Simulation summary

Crystal  Symmetry  Functional  R2SCAN gap with the coupling [eV]  experimental value
cubic Ag4 O4 S1 Te1  #198  r²SCAN with spin–orbit coupling  1.21  -
As2P  P1  r²SCAN with spin–orbit coupling  0.73  -
orthorhombic Ba1 Pb3 Te4  #65  r²SCAN with spin–orbit coupling  0.34  -
monoclinic Ba2 Ge1 O4  #14  r²SCAN with spin–orbit coupling  4.88  -
cubic Cu1 In1 Ir1 Nb1  #216  r²SCAN with spin–orbit coupling  0.37  -
triclinic CaHPO₄  #1  r²SCAN with spin–orbit coupling  6.22  -
tetragonal Al1 Be1 In1 Se4  #82  r²SCAN with spin–orbit coupling  2.03  -
triclinic Ir1 Se2  #2  r²SCAN with spin–orbit coupling  0.41  Ir1 Se2 (Pnma): optical gap = 1.0 eV (298 K, approximate)